Relaxed structures from a DFT study of MoO2Cl2 adsorbed on Si-terminated Mo3Si(110) precovered with 7.4 CH3 per nm²

They can include metastable forms and reference structures, such as a clean host or a free molecule. Learned potentials proposed many of the starting structures, and made any amorphous part.

A slab (C10Cl2H30Mo49O2Si24), relaxed in rev-vdW-DF2 with the first 32 atoms held:
117
Lattice="11.9807 0 0 -3.9936 11.2955 0 0 0 27.5" pbc="T T F"
Si 5.99 0 6
Si 9.984 1.412 6
Si 1.997 2.824 6
Si 5.99 4.236 6
Si -1.997 5.648 6
Si 1.997 7.06 6
Si 5.99 8.472 6
Si -1.997 9.884 6
Mo 0.499 0.706 6.865
Mo 3.494 0.706 6.865
Mo -0.499 3.53 6.865
Mo 8.486 3.53 6.865
Mo 4.493 6.354 6.865
Mo 7.488 6.354 6.865
Mo 0.499 9.178 6.865
Mo 3.494 9.178 6.865
Mo 7.987 0.706 7.729
Mo 5.99 2.118 7.729
Mo 3.994 3.53 7.729
Mo 1.997 4.942 7.729
Mo 0 6.354 7.729
Mo -1.997 7.766 7.729
Mo 7.987 9.178 7.729
Mo 5.99 10.589 7.729
Mo 1.498 2.118 8.594
Mo 10.483 2.118 8.594
Mo 6.489 4.942 8.594
Mo 9.485 4.942 8.594
Mo 2.496 7.766 8.594
Mo 5.491 7.766 8.594
Mo -1.498 10.589 8.594
Mo 1.498 10.589 8.594
Si -0.002 0.006 9.401
Si 3.993 1.439 9.4
Si 0.017 4.242 9.413
Si 8.007 7.078 9.418
Si 4.03 9.921 9.43
Si 7.984 2.828 9.456
Si 4.003 5.675 9.455
Si -0.001 8.461 9.455
Mo 6.525 0.763 10.32
Mo 2.535 3.614 10.313
Mo -1.452 6.39 10.337
Mo 6.578 9.259 10.293
Mo 9.453 0.668 10.376
Mo 5.457 3.518 10.4
Mo 1.485 6.291 10.428
Mo -2.524 9.113 10.398
Mo 1.978 0.679 11.07
Mo -0.006 2.113 11.136
Mo 10.011 3.548 11.124
Mo 8.042 4.986 11.119
Mo 6.052 6.4 11.139
Mo 4.022 7.837 11.086
Mo 2.009 9.232 11.089
Mo 0.026 10.614 11.105
Mo 4.387 1.923 11.964
Mo 7.564 2.178 12.012
Mo -0.486 7.85 12.012
Mo 0.419 4.689 12.122
Mo 3.633 5.155 12.066
Mo 4.355 10.469 12.091
Mo 7.613 10.802 12.133
Mo 8.44 7.612 12.208
Si 6.127 8.62 12.614
Si 2.037 2.766 12.662
Si 6.168 4.198 12.833
Si 1.877 7.274 12.795
Si -1.948 9.964 12.813
Si 6.013 0.065 12.892
Si 9.948 1.462 12.866
Si -1.966 5.583 12.888
O 4.85 4.804 13.736
Mo 4.852 6.885 13.73
O 2.932 6.36 13.757
H 4.058 1.903 14.06
H 7.547 2.325 14.198
C 3.062 2.416 14.236
H -0.369 8.005 14.179
C 6.903 3.225 14.329
C 0.761 4.587 14.33
C 0.735 7.856 14.259
C 7.615 10.815 14.345
C 8.493 7.721 14.383
Cl 4.252 9.327 14.503
H 0.055 0.498 14.615
H 8.006 6.756 14.571
H 1.149 8.806 14.609
C -1.411 10.255 14.626
H -0.335 10.445 14.623
C 9.904 1.821 14.749
H 0.34 3.634 14.692
H 1.799 4.657 14.67
C 5.921 0.05 14.826
H 3.317 3.327 14.792
C 9.873 5.212 14.767
H 0.214 5.384 14.835
H 8.247 10.062 14.807
H 6.627 10.72 14.809
H 2.534 1.699 14.878
H 6.04 2.892 14.919
H 7.494 3.934 14.922
H -2.516 7.714 14.883
H 7.853 8.463 14.86
H 9.3 2.705 14.951
H 10.36 4.266 14.994
H 0.866 7.086 15.029
H -1.929 11.129 15.034
H 8.826 5.17 15.085
H 6.87 0.455 15.209
H 5.105 0.675 15.213
H 10.906 1.989 15.165
H 9.455 0.97 15.281
H -1.619 9.408 15.292
H 1.825 10.346 15.262
H -1.627 5.991 15.373
Cl 5.786 6.701 15.862

A slab (C10Cl2H30Mo49O2Si24), relaxed in rev-vdW-DF2 with the first 32 atoms held:
117
Lattice="11.9807 0 0 -3.9936 11.2955 0 0 0 27.5" pbc="T T F"
Si 5.99 0 6
Si 9.984 1.412 6
Si 1.997 2.824 6
Si 5.99 4.236 6
Si -1.997 5.648 6
Si 1.997 7.06 6
Si 5.99 8.472 6
Si -1.997 9.884 6
Mo 0.499 0.706 6.865
Mo 3.494 0.706 6.865
Mo -0.499 3.53 6.865
Mo 8.486 3.53 6.865
Mo 4.493 6.354 6.865
Mo 7.488 6.354 6.865
Mo 0.499 9.178 6.865
Mo 3.494 9.178 6.865
Mo 7.987 0.706 7.729
Mo 5.99 2.118 7.729
Mo 3.994 3.53 7.729
Mo 1.997 4.942 7.729
Mo 0 6.354 7.729
Mo -1.997 7.766 7.729
Mo 7.987 9.178 7.729
Mo 5.99 10.589 7.729
Mo 1.498 2.118 8.594
Mo 10.483 2.118 8.594
Mo 6.489 4.942 8.594
Mo 9.485 4.942 8.594
Mo 2.496 7.766 8.594
Mo 5.491 7.766 8.594
Mo -1.498 10.589 8.594
Mo 1.498 10.589 8.594
Si -0.004 0.011 9.409
Si 4.002 1.448 9.398
Si 7.975 2.809 9.441
Si 0.012 4.244 9.415
Si 8.008 7.073 9.416
Si 4.022 9.908 9.43
Si 3.994 5.678 9.462
Si -0.008 8.458 9.48
Mo 6.529 0.755 10.329
Mo 2.525 3.633 10.314
Mo 6.583 9.262 10.29
Mo 9.455 0.651 10.372
Mo 5.452 3.516 10.397
Mo 1.437 6.316 10.447
Mo -1.456 6.399 10.363
Mo -2.51 9.133 10.375
Mo 1.99 0.724 11.054
Mo 10.001 3.497 11.11
Mo 8.018 4.949 11.082
Mo 6.055 6.397 11.125
Mo 4.016 7.83 11.093
Mo 1.99 9.224 11.094
Mo 0.032 10.624 11.107
Mo -0.009 2.099 11.151
Mo 4.393 1.951 11.972
Mo 7.584 2.166 12.018
Mo 0.36 4.712 12.145
Mo 3.636 5.15 12.074
Mo 8.532 7.627 12.068
Mo 4.361 10.443 12.089
Mo -0.662 7.868 12.207
Mo 7.631 10.726 12.159
Si 6.184 8.598 12.607
Si 2.027 2.813 12.673
Si 6.205 4.178 12.83
Si 9.937 5.408 12.846
Si 1.857 7.204 12.784
Si 6.014 0.057 12.881
Si 9.947 1.397 12.88
Si -1.869 10.182 12.855
O 4.921 4.839 13.736
Mo 4.882 6.906 13.706
O 2.95 6.337 13.763
C -2.26 7.943 14.037
H 4.043 2.126 14.142
H 7.575 2.289 14.213
H 8.733 7.411 14.16
H 0.173 8.814 14.15
C 3.034 2.612 14.286
C 6.912 3.178 14.33
C 0.936 8.029 14.267
C 0.583 4.701 14.357
C 7.494 10.424 14.377
H 3.465 0.126 14.485
Cl 4.223 9.275 14.518
H -1.564 7.327 14.611
H 1.825 8.584 14.612
H -2.425 8.844 14.625
C -1.35 10.719 14.627
H 3.265 3.582 14.743
H 0.094 3.776 14.709
H 1.612 4.715 14.732
C 9.534 5.143 14.695
C 5.921 0.058 14.814
H 11.925 0.057 14.774
C 10.009 1.657 14.782
H 0.065 5.534 14.839
H 8.036 9.583 14.821
H 6.474 10.349 14.766
H 6.036 2.828 14.887
H 7.467 3.892 14.947
H 9.6 4.065 14.856
H 8.525 5.494 14.942
H 2.518 1.956 14.998
H 0.652 7.308 15.044
H 11.016 1.943 15.12
H 9.302 2.419 15.118
H 6.93 0.231 15.213
H 5.273 0.863 15.186
H 1.556 10.413 15.234
H -2.171 11.224 15.153
H 9.73 0.723 15.286
H -0.982 9.921 15.287
H -1.751 5.603 15.405
Cl 6.388 6.841 15.521

A slab (C10Cl2H30Mo49O2Si24), relaxed in rev-vdW-DF2 with the first 32 atoms held:
117
Lattice="11.9807 0 0 -3.9936 11.2955 0 0 0 27.5" pbc="T T F"
Si 5.99 0 6
Si 9.984 1.412 6
Si 1.997 2.824 6
Si 5.99 4.236 6
Si -1.997 5.648 6
Si 1.997 7.06 6
Si 5.99 8.472 6
Si -1.997 9.884 6
Mo 0.499 0.706 6.865
Mo 3.494 0.706 6.865
Mo -0.499 3.53 6.865
Mo 8.486 3.53 6.865
Mo 4.493 6.354 6.865
Mo 7.488 6.354 6.865
Mo 0.499 9.178 6.865
Mo 3.494 9.178 6.865
Mo 7.987 0.706 7.729
Mo 5.99 2.118 7.729
Mo 3.994 3.53 7.729
Mo 1.997 4.942 7.729
Mo 0 6.354 7.729
Mo -1.997 7.766 7.729
Mo 7.987 9.178 7.729
Mo 5.99 10.589 7.729
Mo 1.498 2.118 8.594
Mo 10.483 2.118 8.594
Mo 6.489 4.942 8.594
Mo 9.485 4.942 8.594
Mo 2.496 7.766 8.594
Mo 5.491 7.766 8.594
Mo -1.498 10.589 8.594
Mo 1.498 10.589 8.594
Si 3.991 1.428 9.424
Si 0.012 4.235 9.426
Si 4.01 5.681 9.441
Si 7.998 7.069 9.413
Si 4.008 9.921 9.422
Si 0.003 0.028 9.455
Si 7.99 2.809 9.459
Si 0.006 8.457 9.452
Mo 6.521 0.76 10.327
Mo 2.548 3.625 10.284
Mo -1.442 6.392 10.312
Mo -2.528 9.144 10.33
Mo 6.534 9.267 10.256
Mo 9.46 0.655 10.377
Mo 5.464 3.525 10.391
Mo 1.486 6.3 10.417
Mo 8.032 4.946 11.076
Mo 6.058 6.394 11.12
Mo 4.015 7.843 11.077
Mo 1.993 9.229 11.086
Mo 0.002 10.605 11.14
Mo 2.008 0.687 11.176
Mo 0.003 2.115 11.224
Mo 10.016 3.533 11.166
Mo 4.43 1.969 11.973
Mo 7.568 2.165 12.033
Mo 3.651 5.189 12.047
Mo 8.491 7.678 11.981
Mo -0.491 7.857 12.014
Mo 0.351 4.749 12.127
Mo 4.345 10.462 12.102
Mo 7.575 10.669 12.262
Si 6.149 8.571 12.589
Si 2.198 3.101 12.684
Si 6.204 4.202 12.839
Si -1.998 5.67 12.831
Si 1.871 7.247 12.789
Si 5.99 0.059 12.889
Si 9.83 1.339 12.915
Si -2 9.717 12.9
C 0.777 1.114 13.175
H 1.824 0.899 13.468
O 4.915 4.85 13.742
Mo 4.853 6.912 13.718
H 0.233 0.272 13.772
H 0.447 1.964 13.798
O 2.935 6.342 13.758
H 4.179 2.192 14.092
H 7.733 2.45 14.202
H -0.346 8.047 14.171
C 3.149 2.63 14.279
C 7.056 3.327 14.337
C 0.744 7.822 14.258
C 0.518 4.601 14.368
Cl 4.076 9.236 14.496
H 1.21 8.734 14.643
C 7.318 10.137 14.568
H 0.16 3.604 14.686
C 9.534 5.827 14.686
C -1.577 10.115 14.736
C 5.821 0.063 14.812
C 10.036 1.746 14.783
H 3.378 3.548 14.836
H 7.665 4.088 14.841
H 1.522 4.75 14.788
H 8.495 6.174 14.797
H 7.696 9.133 14.794
H 6.263 10.182 14.848
H 2.649 1.898 14.929
H -0.143 5.315 14.868
H -0.494 10.215 14.856
H 9.817 2.806 14.965
H 6.25 2.993 15.004
H 0.818 7.017 14.998
H 4.948 0.643 15.139
H -2.051 11.023 15.133
H 6.723 0.536 15.231
H 11.026 1.526 15.204
H 9.642 4.874 15.226
H -1.798 6.567 15.179
H 9.309 1.137 15.344
H 1.761 10.361 15.259
H 7.846 10.816 15.259
H -1.922 9.276 15.362
Cl 6.246 6.846 15.603

A slab (C10Cl2H30Mo49O2Si24), relaxed in rev-vdW-DF2 with the first 32 atoms held:
117
Lattice="11.9807 0 0 -3.9936 11.2955 0 0 0 27.5" pbc="T T F"
Si 5.99 0 6
Si 9.984 1.412 6
Si 1.997 2.824 6
Si 5.99 4.236 6
Si -1.997 5.648 6
Si 1.997 7.06 6
Si 5.99 8.472 6
Si -1.997 9.884 6
Mo 0.499 0.706 6.865
Mo 3.494 0.706 6.865
Mo -0.499 3.53 6.865
Mo 8.486 3.53 6.865
Mo 4.493 6.354 6.865
Mo 7.488 6.354 6.865
Mo 0.499 9.178 6.865
Mo 3.494 9.178 6.865
Mo 7.987 0.706 7.729
Mo 5.99 2.118 7.729
Mo 3.994 3.53 7.729
Mo 1.997 4.942 7.729
Mo 0 6.354 7.729
Mo -1.997 7.766 7.729
Mo 7.987 9.178 7.729
Mo 5.99 10.589 7.729
Mo 1.498 2.118 8.594
Mo 10.483 2.118 8.594
Mo 6.489 4.942 8.594
Mo 9.485 4.942 8.594
Mo 2.496 7.766 8.594
Mo 5.491 7.766 8.594
Mo -1.498 10.589 8.594
Mo 1.498 10.589 8.594
Si 0.007 0.003 9.412
Si 4.011 1.43 9.407
Si 7.992 2.823 9.433
Si -0.002 4.272 9.409
Si 8.02 7.079 9.411
Si 4.011 9.909 9.422
Si 3.986 5.669 9.477
Si -0.008 8.455 9.459
Mo 6.548 0.748 10.304
Mo 2.514 3.617 10.314
Mo 6.518 9.268 10.272
Mo 9.452 0.664 10.383
Mo 5.459 3.51 10.363
Mo -2.528 9.086 10.374
Mo 1.442 6.334 10.476
Mo -1.443 6.455 10.457
Mo 1.999 0.732 11.043
Mo 0.025 2.141 11.111
Mo 10.019 3.538 11.11
Mo 8.022 4.953 11.081
Mo 6.044 6.397 11.095
Mo 4.004 7.823 11.135
Mo 2.013 9.26 11.103
Mo -0.008 10.591 11.126
Mo 4.401 1.997 11.923
Mo 7.619 2.173 11.99
Mo 7.545 10.728 11.983
Mo 0.396 4.725 12.137
Mo 3.644 5.06 12.089
Mo 8.315 7.55 12.095
Mo 4.354 10.529 12.247
Mo -0.513 7.996 12.33
Si 6.025 8.671 12.628
Si -2.047 10.007 12.705
Si 5.955 0.066 12.811
Si 10.042 1.431 12.841
Si 2.027 2.765 12.765
Si 6.242 4.131 12.794
Si 2.004 7.157 12.808
Si 9.922 5.51 12.855
Mo 4.905 6.806 13.715
O 5.012 4.773 13.767
O 2.981 6.141 13.765
H 0.697 9.057 14.122
H 7.877 10.925 14.051
H 7.756 2.294 14.203
C 7.036 3.141 14.293
C 0.651 4.831 14.326
C 1.418 8.247 14.258
C -3.08 10.487 14.254
H 2.382 8.755 14.408
Cl 7.344 7.22 14.508
C -1.321 7.99 14.458
C 4.411 10.704 14.461
C 5.293 0.164 14.626
C 2.448 2.385 14.6
H 2.977 1.427 14.676
C 10.405 1.661 14.713
H 0.021 4.021 14.72
H 1.666 4.704 14.708
C 9.676 5.093 14.7
H -2.371 7.775 14.659
H 0.326 10.952 14.685
H 1.415 0.003 14.798
H -0.701 2.318 14.807
H 9.774 4.007 14.776
H 0.277 5.766 14.757
H 3.703 9.925 14.777
H 8.076 0.351 14.915
H 5.136 1.204 14.943
H 6.189 2.779 14.884
H 7.569 3.913 14.858
H -0.728 7.201 14.933
H -3.278 9.64 14.922
H 5.375 10.421 14.902
H 3.088 3.174 15.023
H 8.682 5.4 15.034
H -1.08 8.924 14.988
H 1.191 7.646 15.147
H 10.638 0.705 15.198
H 1.532 2.322 15.208
H 9.568 2.104 15.269
H 1.988 10.998 15.348
H -1.578 5.548 15.377
Cl 4.465 7.687 15.844

A slab (C10Cl2H30Mo49O2Si24), relaxed in rev-vdW-DF2 with the first 32 atoms held:
117
Lattice="11.9807 0 0 -3.9936 11.2955 0 0 0 27.5" pbc="T T F"
Si 5.99 0 6
Si 9.984 1.412 6
Si 1.997 2.824 6
Si 5.99 4.236 6
Si -1.997 5.648 6
Si 1.997 7.06 6
Si 5.99 8.472 6
Si -1.997 9.884 6
Mo 0.499 0.706 6.865
Mo 3.494 0.706 6.865
Mo -0.499 3.53 6.865
Mo 8.486 3.53 6.865
Mo 4.493 6.354 6.865
Mo 7.488 6.354 6.865
Mo 0.499 9.178 6.865
Mo 3.494 9.178 6.865
Mo 7.987 0.706 7.729
Mo 5.99 2.118 7.729
Mo 3.994 3.53 7.729
Mo 1.997 4.942 7.729
Mo 0 6.354 7.729
Mo -1.997 7.766 7.729
Mo 7.987 9.178 7.729
Mo 5.99 10.589 7.729
Mo 1.498 2.118 8.594
Mo 10.483 2.118 8.594
Mo 6.489 4.942 8.594
Mo 9.485 4.942 8.594
Mo 2.496 7.766 8.594
Mo 5.491 7.766 8.594
Mo -1.498 10.589 8.594
Mo 1.498 10.589 8.594
Si 11.959 0.007 9.429
Si 3.992 1.409 9.422
Si 7.989 2.826 9.421
Si 0.022 4.229 9.43
Si 3.993 5.638 9.434
Si 7.979 7.072 9.426
Si 0.008 8.46 9.426
Si 3.993 9.894 9.434
Mo 6.551 0.762 10.331
Mo 5.431 3.473 10.332
Mo 1.497 6.288 10.347
Mo -1.444 6.407 10.309
Mo -2.55 9.126 10.308
Mo 6.488 9.243 10.345
Mo 9.401 0.648 10.396
Mo 2.58 3.588 10.398
Mo 1.991 0.689 11.118
Mo 0 2.117 11.1
Mo 9.99 3.546 11.119
Mo 8.011 4.968 11.079
Mo 5.98 6.347 11.124
Mo 2.007 9.184 11.124
Mo -0.024 10.562 11.083
Mo 3.993 7.765 11.178
Mo 4.383 1.982 12.004
Mo 7.601 2.255 12.007
Mo 0.441 4.888 11.983
Mo 8.46 7.696 11.966
Mo -0.475 7.841 11.969
Mo 7.543 10.64 11.981
Mo 3.639 5.128 12.226
Mo 4.353 10.406 12.225
Si 5.966 0.007 12.706
Si 6.019 4.227 12.707
Si 10.004 1.455 12.79
Si 1.977 2.776 12.789
Si -1.975 5.685 12.817
Si 1.951 7.06 12.846
Si 6.035 8.468 12.847
Si -2.022 9.847 12.822
H 4.426 1.498 14.19
H 7.559 2.714 14.179
C 5.16 0.647 14.326
C 6.825 3.567 14.319
C 3.674 5.057 14.45
C 4.32 10.49 14.451
C 10.34 1.577 14.666
C 1.68 2.661 14.671
C 9.834 5.49 14.711
H 4.279 5.942 14.714
H 6.769 6.964 14.727
C 1.715 7.594 14.674
C 6.232 7.924 14.678
H 1.105 8.51 14.719
H 3.699 9.619 14.723
C -1.917 10.098 14.723
H 10.9 2.51 14.823
H 7.429 4.359 14.78
H 0.567 11.139 14.772
H 7.844 0.084 14.893
H 1.116 1.738 14.856
H 4.163 4.181 14.897
H 2.697 5.165 14.935
H 5.297 10.367 14.933
H 10.951 0.738 15.036
H 6.086 3.195 15.041
H 9.631 4.452 15.009
H -1.663 11.134 14.99
H 5.899 1.01 15.053
H 1.095 3.512 15.052
H 9.023 6.132 15.094
H 2.623 2.627 15.235
H -1.212 5.809 15.196
H 1.207 6.805 15.249
H 2.683 7.802 15.155
H 5.253 7.798 15.165
H 6.803 8.674 15.246
H -1.17 9.419 15.165
H -2.893 9.853 15.172
H 9.415 1.611 15.257
O 0.111 4.564 17.093
O 9.625 3.395 17.536
Cl 0.214 1.453 18.049
Mo -0.758 3.505 18.101
Cl -0.743 4.281 20.229

A slab (C10Cl2H30Mo49O2Si24), relaxed in rev-vdW-DF2 with the first 32 atoms held:
117
Lattice="11.9807 0 0 -3.9936 11.2955 0 0 0 27.5" pbc="T T F"
Si 5.99 0 6
Si 9.984 1.412 6
Si 1.997 2.824 6
Si 5.99 4.236 6
Si -1.997 5.648 6
Si 1.997 7.06 6
Si 5.99 8.472 6
Si -1.997 9.884 6
Mo 0.499 0.706 6.865
Mo 3.494 0.706 6.865
Mo -0.499 3.53 6.865
Mo 8.486 3.53 6.865
Mo 4.493 6.354 6.865
Mo 7.488 6.354 6.865
Mo 0.499 9.178 6.865
Mo 3.494 9.178 6.865
Mo 7.987 0.706 7.729
Mo 5.99 2.118 7.729
Mo 3.994 3.53 7.729
Mo 1.997 4.942 7.729
Mo 0 6.354 7.729
Mo -1.997 7.766 7.729
Mo 7.987 9.178 7.729
Mo 5.99 10.589 7.729
Mo 1.498 2.118 8.594
Mo 10.483 2.118 8.594
Mo 6.489 4.942 8.594
Mo 9.485 4.942 8.594
Mo 2.496 7.766 8.594
Mo 5.491 7.766 8.594
Mo -1.498 10.589 8.594
Mo 1.498 10.589 8.594
Si 4.007 1.425 9.411
Si 0.004 4.246 9.426
Si 4.009 5.629 9.445
Si 7.993 7.081 9.431
Si 3.995 9.877 9.423
Si -3.983 11.275 9.441
Si 7.994 2.868 9.468
Si -0.023 8.496 9.458
Mo 9.434 0.676 10.29
Mo 6.5 0.753 10.293
Mo 2.54 3.574 10.317
Mo 1.46 6.332 10.319
Mo 6.539 9.242 10.339
Mo 5.475 3.47 10.401
Mo -1.49 6.432 10.353
Mo -2.547 9.135 10.468
Mo 2.042 0.731 11.113
Mo 0.031 2.085 11.083
Mo 10.055 3.547 11.123
Mo 5.995 6.412 11.104
Mo 3.983 7.776 11.103
Mo 2.02 9.2 11.127
Mo 0.051 10.63 11.113
Mo 8.041 5.024 11.189
Mo 0.513 4.839 11.967
Mo 3.49 5.043 11.998
Mo -0.405 7.787 12.045
Mo 4.45 10.574 11.977
Mo 7.504 10.755 12.031
Mo 7.584 2.235 12.053
Mo 4.367 1.939 12.16
Mo 8.271 7.642 12.248
Si 6.055 0.004 12.833
Si 9.909 1.319 12.791
Si 1.99 2.829 12.832
Si 6.007 4.206 12.777
Si 5.902 8.532 12.815
Si -2.003 9.922 12.845
Si 2.023 7.033 12.873
O -1.284 4.325 13.095
O 8.708 5.686 13.165
Si -1.563 6.026 13.435
Mo 8.724 3.629 13.722
H 0.113 8.609 13.979
H 11.931 0.07 14.062
H 3.97 5.286 14.067
C 5.058 5.024 14.224
C -0.725 9.317 14.183
C -3.042 10.881 14.198
H 1.612 0.428 14.432
C 4.369 2.019 14.385
H 5.56 5.966 14.473
C 8.14 7.898 14.468
H -0.206 10.245 14.461
C 5.278 8.783 14.617
H 4.203 8.991 14.592
H 3.857 1.084 14.682
C 1.417 2.996 14.665
H 0.322 3.071 14.692
C 2.341 10.923 14.699
H 5.375 2.014 14.824
H 3.812 2.837 14.848
H 7.574 7.018 14.809
C 2.152 7.134 14.794
H 2.485 9.846 14.832
H 9.133 7.823 14.93
H 7.662 8.788 14.876
H 7.236 0.152 15.051
Cl 9.913 1.9 15.095
H 1.843 3.917 15.091
H 5.062 4.357 15.093
H 3.192 7.078 15.139
H -1.273 8.932 15.054
H 5.778 9.639 15.092
H -3.147 10.237 15.079
H 1.606 6.271 15.203
H 1.701 8.042 15.222
H 1.723 2.161 15.312
C -1.302 5.974 15.316
H 5.438 7.897 15.25
H 1.504 11.238 15.336
H -0.542 5.2 15.512
H -0.921 6.92 15.723
Cl 7.593 3.924 15.764
H 9.768 5.7 15.866

A slab (C10H30Mo48Si24), relaxed in rev-vdW-DF2 with the first 32 atoms held:
112
Lattice="11.9807 0 0 -3.9936 11.2955 0 0 0 27.5" pbc="T T F"
Si 5.99 0 6
Si 9.984 1.412 6
Si 1.997 2.824 6
Si 5.99 4.236 6
Si -1.997 5.648 6
Si 1.997 7.06 6
Si 5.99 8.472 6
Si -1.997 9.884 6
Mo 0.499 0.706 6.865
Mo 3.494 0.706 6.865
Mo -0.499 3.53 6.865
Mo 8.486 3.53 6.865
Mo 4.493 6.354 6.865
Mo 7.488 6.354 6.865
Mo 0.499 9.178 6.865
Mo 3.494 9.178 6.865
Mo 7.987 0.706 7.729
Mo 5.99 2.118 7.729
Mo 3.994 3.53 7.729
Mo 1.997 4.942 7.729
Mo 0 6.354 7.729
Mo -1.997 7.766 7.729
Mo 7.987 9.178 7.729
Mo 5.99 10.589 7.729
Mo 1.498 2.118 8.594
Mo 10.483 2.118 8.594
Mo 6.489 4.942 8.594
Mo 9.485 4.942 8.594
Mo 2.496 7.766 8.594
Mo 5.491 7.766 8.594
Mo -1.498 10.589 8.594
Mo 1.498 10.589 8.594
Si 4.008 1.421 9.418
Si 7.979 2.833 9.422
Si 0.004 4.243 9.428
Si 4.011 5.642 9.438
Si 7.994 7.079 9.418
Si 3.986 9.879 9.424
Si -0.022 8.496 9.455
Si -3.973 11.279 9.456
Mo 9.464 0.614 10.283
Mo 6.527 0.778 10.338
Mo 2.554 3.575 10.325
Mo 1.45 6.324 10.311
Mo -1.481 6.426 10.323
Mo 5.447 3.453 10.385
Mo -2.535 9.138 10.45
Mo 6.548 9.222 10.356
Mo 2.03 0.755 11.126
Mo 0.012 2.127 11.106
Mo 9.983 3.528 11.099
Mo 8.001 4.965 11.122
Mo 5.999 6.379 11.128
Mo 3.992 7.778 11.112
Mo 2.009 9.186 11.12
Mo 0.037 10.636 11.126
Mo 7.587 2.23 11.972
Mo 0.468 4.9 11.958
Mo 3.515 5.027 11.973
Mo -0.386 7.809 12.015
Mo 4.468 10.528 12.007
Mo 7.523 10.724 12.059
Mo 4.35 1.936 12.21
Mo 8.364 7.563 12.156
Si 9.922 1.374 12.667
Si 6.037 0.018 12.788
Si 1.964 2.884 12.84
Si 6 4.283 12.761
Si -1.945 5.619 12.814
Si 1.997 7.029 12.838
Si 5.946 8.482 12.842
Si -1.979 9.891 12.844
H 0.05 8.449 14.022
H 11.932 0.049 14.069
C -0.75 9.213 14.209
C -3.073 10.794 14.212
C 4.366 1.923 14.437
C 8.439 7.569 14.37
H 1.601 0.297 14.54
H -0.18 10.106 14.505
H 3.559 10.316 14.545
C 1.288 2.892 14.65
H -1.317 4.021 14.631
C 10.117 4.972 14.623
H 7.838 6.677 14.604
C 2.611 10.884 14.574
H 3.766 1.035 14.712
H 0.283 2.448 14.664
C 6.087 4.469 14.66
C 2.232 7.042 14.748
C 5.492 8.39 14.706
H -2.566 7.416 14.84
H 4.407 8.496 14.808
H 5.352 1.808 14.897
H 3.895 2.796 14.902
H 6.676 5.366 14.888
H 7.954 8.414 14.865
H 1.213 3.93 15.011
H 9.102 4.787 15.005
H 3.141 6.49 15.034
H -3.244 10.092 15.037
H 6.572 3.603 15.133
H 5.086 4.588 15.101
H 5.781 7.425 15.146
H -1.33 8.842 15.064
H 1.879 10.265 15.116
H 6.803 0.503 15.152
H 1.366 6.536 15.204
H 2.301 8.057 15.164
H -1.354 5.678 15.296
H 5.975 9.197 15.277
H 1.931 2.344 15.354
